Crystal; Space group; Method; Calculated band gap [eV]
BaOsGa3; No. 221; r2SCAN; 0.00
PbCd6O8; No. 225; DD-RSH-CAM with spin-orbit coupling; 2.12
Cd2SiTe4; No. 121; r2SCAN; 1.89
Ba2InO3Cl; No. 129; HSE06; 3.39
Rh16W7O44(ClO4); No. 69; HSE06; 0.78
Cu16Mg7FeO32; No. 1; HSE06; 1.11
ZnAlON; Pna21; HSE06; 3.60
Zn2TiON2; P63mc; HSE06; 3.55